Ti3VC3N (R3m) / SG4 / cell volume per atom: 9 Å³/atom